Simulation summary

Within r²SCAN, F on the O site next to S on the O site in monoclinic HfO2 [P21/c] (charge +1, on the O site with 3 Hf at 2.04 to 2.14 Å) (remark: such values missed their lab check, which had only other elements; the frozen core may make Hf's shifts 10 to 20% too large) is found to have an initial-state Hf 4f BE shift vs. pristine bulk (one atom, 1.9 Å from defect center) of 0.34 eV, an initial-state Hf 4f BE shift vs. pristine bulk (one atom, 2.6 Å from defect center) of 0.57 eV, an initial-state Hf 4f BE shift vs. pristine bulk (one atom, 2.9 Å from defect center) of 0.47 eV, an initial-state Hf 4f BE shift vs. pristine bulk (one atom, 3.0 Å from defect center) of 0.33 eV and an initial-state Hf 4f BE shift vs. pristine bulk (one atom, 3.7 Å from defect center) of 0.14 eV.
acetic acid adsorbed on Ir(111), with a quarter layer of O in fcc hollows (2×2) (coverage 0.98 per nm², reacted: split into C2H3O (on Ir and O) and OH (on Ir), 1 C-O bond opened) was studied in r²SCAN+rVV10 (remark: not checked against measurements; other products may be lower), where its reactive chemisorption energy, gas-phase reference (negative = exothermic) equals -1.47 eV.
the gas-phase dissociative ionization e⁻ + BCl(PH3) → B(PH3) + Cl⁺ + 2 e⁻ was studied in ωB97M-V//ωB97X-D3(BJ) (remark: not checked against measurements; a ground state's spin is unsure; the neutral has a lower form), where its Eth (thermochemical, 0 K) equals 17.96 eV.
Within r²SCAN+rVV10, wurtzite ZnO doped with 16.7% Mg on the cation sites ((0001) film at +1% biaxial strain, one quasi-random Zn40Mg8O48 cell, single domain) (remark: not checked against measurements) is found to have a piezoelectric coefficient e33 of 1.54 C/m², a piezoelectric coefficient e31 of -0.60 C/m², a piezoelectric coefficient e15 of -0.46 C/m² and an effective thin-film piezoelectric coefficient e31,f of -1.51 C/m².